DFT results

Si$_{11}$C in P$\bar{4}$m2, $\mathrm{V_{C}}^{×}$, supercell size: 48 atoms | r2SCAN meta-GGA | mean outward relaxation of the nearest neighbours around the defect 0.072 angstrom | largest host-atom relaxation distance 0.317 angstrom
Pb$_3$Sn$_2$SSe$_4$ in I4/mmm, $\mathrm{V_{Pb}}^{×}$ (next to 4 S and 2 Se), supercell size: 30 atoms | r2SCAN meta-GGA (remark: doubtful: the cell, or its vacuum, may be too small for this result) | mean outward relaxation of the nearest neighbours around the defect 0.018 angstrom
wurtzite MgSe in P6$_3$mc, $\mathrm{V_{Mg}}^{×}$, supercell size: 36 atoms | r2SCAN meta-GGA | mean outward relaxation of the nearest neighbours around the defect 0.021 angstrom | largest host-atom relaxation distance 0.055 angstrom
Sc$_3$PdAg$_3$O$_8$ in C2/m, $\mathrm{V_{O}}^{×}$ (next to 1 Ag, 1 Pd and 2 Sc), supercell size: 30 atoms | r2SCAN meta-GGA | mean outward relaxation of the nearest neighbours around the defect 0.067 angstrom | largest host-atom relaxation distance 1.496 angstrom